Within r2SCAN, orthorhombic Ti₅VC₃ (Cmmm) is found to have a unit-cell parameter a of 7.111 Å, a b lattice parameter of 20.85 Å and a c of 3.095 Å.

ZnO2 (Pa-3) was studied in PBEsol, where its unit-cell parameter a equals 4.877 Å, its ρ equals 5.576 g cm⁻³, its mean distance to the closest neighbouring atom equals 1.689 Å and its mean bond length at the Zn site for 6-fold coordination equals 2.099 Å. In the lab, it shows a = 4.871 Å (cubic, X-ray diffraction) and a density of 5.5 g/cm³ (298 K).

Mn2Sn3O8 (C2/m) was studied in r2SCAN, where its unit-cell parameter a equals 10.28 Å, its b lattice parameter equals 6.206 Å and its c equals 5.386 Å.

Within r2SCAN, monoclinic Al₆AsSb₅ (C2) is found to have a unit-cell parameter a of 13.62 Å, a b lattice parameter of 6.090 Å and a c of 8.618 Å.

Within r2SCAN, As substituting for Te (site 2 of 3) in Cd8Se3Te5 (Cm) (1 in 10) is found to have a unit-cell parameter a of 8.914 Å, a b lattice parameter of 18.04 Å, a c of 7.801 Å, an average distance from the dopant site to its 4 nearest neighbors of 2.608 Å and a volumetric strain based on volume per atom of -1.477 %.

In_Nb in monoclinic niobium tetratelluride (C2/c) (1 in 6) was studied in PBEsol, where its unit-cell parameter a equals 9.219 Å, its b lattice parameter equals 9.193 Å, its c equals 6.927 Å, its average distance from the dopant site to its 8 nearest neighbors equals 3.054 Å and its volumetric strain based on volume per atom equals 2.445 %.

Within r2SCAN, hexagonal Nb₄GaC₂P (P6̄m2) is found to have a unit-cell parameter a of 3.240 Å and a c of 12.40 Å.

Au_Fe in cubic MnFe₂Si (Fm3̄m) (1 in 16) was studied in PBEsol, where its unit-cell parameter a equals 5.573 Å, its average distance from the dopant site to its 8 nearest neighbors equals 2.526 Å and its volumetric strain based on volume per atom equals 2.797 %.

Hf_Mg in rocksaline MgMoN₂ (1 in 8) was studied in r2SCAN, where its unit-cell parameter a equals 2.948 Å, its c equals 10.48 Å, its average distance from the dopant site to its 6 nearest neighbors equals 2.162 Å and its volumetric strain based on volume per atom equals 2.237 %.

monoclinic YRhBi₂ (C2/m) was studied in r2SCAN (remark: doubtful: the cells may differ in a second way, such as a distortion that only some of them made, so their differences needn't come from the stated change), where its unit-cell parameter a equals 6.459 Å, its b lattice parameter equals 6.446 Å and its c equals 10.09 Å.

Within r2SCAN, Lu_Mn in full-Heusler MnCo₂Ge (1 in 8) is found to have a unit-cell parameter a of 5.736 Å, an average distance from the dopant site to its 8 nearest neighbors of 2.565 Å and a volumetric strain based on volume per atom of 2.674 %.

Within r2SCAN, Ag_Au in tetragonal AuTlS₂ (P4/mbm) (1 in 8) is found to have a unit-cell parameter a of 7.572 Å, a c of 3.504 Å, an average distance from the dopant site to its 4 nearest neighbors of 2.392 Å and a volumetric strain based on volume per atom of -0.341 %.

Within HSE06, rhombohedral KBa₂TlI₆ (R3) is found to have a unit-cell parameter a of 8.892 Å and a c of 23.30 Å.

Within r2SCAN, tetragonal Zn₅SSe₄ (I4̄) is found to have a unit-cell parameter a of 8.868 Å and a c of 5.609 Å.

Within r2SCAN, orthorhombic GaAl₂B₂N₅ (Imm2) is found to have a unit-cell parameter a of 2.875 Å, a b lattice parameter of 14.27 Å, a c of 4.209 Å, a ρ of 4.141 g cm⁻³, a mean distance to the closest neighbouring atom of 1.693 Å and a mean nearest-neighbour distance of N of 1.628 Å.

Bi_Te in monoclinic Ga₂SeTe₂ (Cm) (1 in 14) was studied in r2SCAN, where its unit-cell parameter a equals 7.290 Å, its b lattice parameter equals 12.14 Å, its c equals 4.159 Å, its average distance from the dopant site to its 3 nearest neighbors equals 2.736 Å and its volumetric strain based on volume per atom equals -0.215 %.

Within r2SCAN, Pd_Ag in trigonal Sr₆AgCu (P3̄1c) (1 in 4) is found to have a unit-cell parameter a of 7.615 Å, a c of 14.51 Å, an average distance from the dopant site to its 6 nearest neighbors of 3.042 Å and a volumetric strain based on volume per atom of -1.055 %.

Within r2SCAN, CaF2-type platinum dialuminide is found to have a unit-cell parameter a of 5.901 Å. When PtAl2 (Fm-3m) is measured, a = 5.922 Å (cubic).

Within PBEsol, orthorhombic Mn₂Fe₃Al₃ (Immm) is found to have a unit-cell parameter a of 2.800 Å, a b lattice parameter of 3.946 Å, a c of 16.08 Å, a ρ of 6.699 g cm⁻³, a mean distance to the closest neighbouring atom of 2.363 Å and a shortest interatomic contact of 2.312 Å.

Within r2SCAN, Cd_Zn in hexagonal Au₃Zn (P6̄m2) (1 in 9) is found to have a unit-cell parameter a of 2.959 Å, a c of 8.954 Å, an average distance from the dopant site to its 12 nearest neighbors of 2.873 Å and a volumetric strain based on volume per atom of 0.948 %.

Within r2SCAN, Cu_Zn in hexagonal CaZnSi (P6₃/mmc) (1 in 8) is found to have a unit-cell parameter a of 4.171 Å, a c of 8.337 Å, an average distance from the dopant site to its 3 nearest neighbors of 2.360 Å and a volumetric strain based on volume per atom of -0.526 %.

Within r2SCAN, Pd_Pt (next to 3 Ca, 3 In, 1 La and 4 Pt) in hexagonal CaLaPt₄In₂ (P6̄m2) (1 in 16) is found to have a unit-cell parameter a of 4.604 Å, a c of 9.225 Å, an average distance from the dopant site to its 11 nearest neighbors of 2.976 Å and a volumetric strain based on volume per atom of 0.063 %.

Within r2SCAN, Sn_Sb in trigonal RaSb₂O₆ (P3̄1m) (1 in 12) is found to have a unit-cell parameter a of 5.355 Å, a c of 5.961 Å, an average distance from the dopant site to its 6 nearest neighbors of 2.062 Å and a volumetric strain based on volume per atom of 0.094 %.

Within r2SCAN, Hf substituting for Zr in Zr3PtNiAuZn3 (P3) (1 in 9) is found to have a unit-cell parameter a of 7.128 Å, a c of 3.460 Å, an average distance from the dopant site to its 11 nearest neighbors of 2.903 Å and a volumetric strain based on volume per atom of -0.264 %.

Within r2SCAN, N substituting for S (next to 1 Cu, 1 Mn and 2 Zr) in CuMnZrS4 (Imma) (1 in 16) is found to have a unit-cell parameter a of 7.168 Å, a b lattice parameter of 7.263 Å, a c of 9.953 Å, an average distance from the dopant site to its 4 nearest neighbors of 2.069 Å and a volumetric strain based on volume per atom of -3.689 %.

Within r2SCAN, Ag_Zn in cubic RuRhZnSn (F4̄3m) (1 in 8) is found to have a unit-cell parameter a of 6.214 Å, an average distance from the dopant site to its 8 nearest neighbors of 2.746 Å and a volumetric strain based on volume per atom of 0.895 %.

As_Te (site 1 of 3) in triclinic Sc₄STe₅ (P1̄) (1 in 15) was studied in r2SCAN, where its unit-cell parameter a equals 4.015 Å, its b lattice parameter equals 8.125 Å, its c equals 9.009 Å, its average distance from the dopant site to its 4 nearest neighbors equals 2.669 Å and its volumetric strain based on volume per atom equals -1.038 %.

Within r2SCAN, S_O (2-fold site) in orthorhombic indium titanate (Cmcm) (1 in 30) is found to have a unit-cell parameter a of 3.985 Å, a b lattice parameter of 10.57 Å, a c of 10.36 Å, an average distance from the dopant site to its 2 nearest neighbors of 2.399 Å and a volumetric strain based on volume per atom of 2.228 %.

Li substituting for Si in β-Si3N4 (P63/m) (1 in 18) was studied in r2SCAN, where its unit-cell parameter a equals 7.625 Å, its c equals 2.920 Å, its average distance from the dopant site to its 4 nearest neighbors equals 1.889 Å and its volumetric strain based on volume per atom equals 1.601 %.

Within r2SCAN, Pt substituting for Mg (3-fold site) in Mg3BN3 (P63/mmc) (1 in 24) is found to have a unit-cell parameter a of 3.522 Å, a c of 16.17 Å, an average distance from the dopant site to its 3 nearest neighbors of 2.080 Å and a volumetric strain based on volume per atom of 0.330 %.

Within r2SCAN, Nb substituting for Cu in SrCuO2 (Cmcm) (1 in 8) is found to have a unit-cell parameter a of 3.725 Å, a b lattice parameter of 15.89 Å, a c of 4.077 Å, an average distance from the dopant site to its 4 nearest neighbors of 1.905 Å and a volumetric strain based on volume per atom of 5.663 %.

monoclinic In₂GaAlP₄ (Pm) was studied in r2SCAN, where its unit-cell parameter a equals 6.978 Å, its b lattice parameter equals 4.012 Å and its c equals 13.30 Å.